Calculated properties

| Crystal | Symmetry | System | Functional | Remark | Theoretical E_g [eV] | expt. |
|---|---|---|---|---|---|---|
| Ti6GaN | - | (11-20) film, about 12 Å thick (on the ordered crystal's own axes), with Hf for the outermost Ti | HSE06 | - | 0.00 | - |
| Pt2PuSi2 | P4/nmm | - | PBEsol | not the ground state | 0.00 | - |
| CoPS | P21/c | - | LDA | - | 0.17 | CoPS (pyrite-type derivative, tetragonal): band gap 0.4 eV (298 K) |
| (100) GaZn8Ag2 surface | C2/m | t_film = 20.1 Å | HSE12 | - | 0.00 | - |
| AlTaTiN | P-6m2 | - | HSE06 | - | 0.00 | - |
| BaSrGe3 | Cmcm | (001) surface, 10.5 Å film | HISS | - | 0.00 | - |
| Au3Ag2In4 | P3m1 | - | HSEsol | - | 0.00 | - |
| (100) MnK2I5 surface | I4mm | t_film = 4.2 Å | HISS | - | 0.99 | - |
| (100) Cu8Se surface | I4/mmm | t_film = 11.7 Å | HSE06 | - | 0.00 | - |
| Cr2RhN | R3m | (11-20) surface, 4.0 Å film | r2SCAN+rVV10 | - | 0.00 | - |
| (10-10) Ti2NbC3 surface | P-3m1 | t_film = 10.7 Å | rev-vdW-DF2 | - | 0.00 | - |
| (001) WBaO4 surface | P21/m | t_film = 21.8 Å | HSE06 | - | 3.90 | - |
| MoPt2Si2Ge | - | (010) film, about 9 Å thick (on the ordered crystal's own axes), with V for the outermost Si | HSE12s | - | 0.00 | - |
| FeMoTi | Imma | - | r2SCAN | - | 0.00 | - |
| Sn4RhLa2 | Amm2 | - | PBEsol | - | 0.00 | - |
| IrPdTe3 | Cmc21 | - | PBEsol | - | 0.00 | - |
| (10-11) Be2MgP2 surface | P-3m1 | t_film = 14.0 Å | HSEsol | - | 1.54 | - |
| UHg2 | P6/mmm | (11-20) surface, 10.1 Å film | HSEsol | - | 0.00 | - |
| BeZn3SeTe3 | Cm | - | HISS | - | 2.35 | - |
| Ga3Al5P4As4 | P1 | - | r2SCAN | - | 0.00 | - |
| Au8Sn | I4/mmm | - | r2SCAN+SOC | - | 0.00 | - |
| (10-10) LaLi2NaP2 surface | P-3m1 | t_film = 11.1 Å | MS1 | - | 1.02 | - |
| (001) CuAgF3 surface | Pnma | t_film = 11.0 Å | AM05 | - | 0.00 | - |
| Mn5Ge | - | (100) film, about 7 Å thick, with Cu for the outermost Mn | HSE06 | - | 0.00 | - |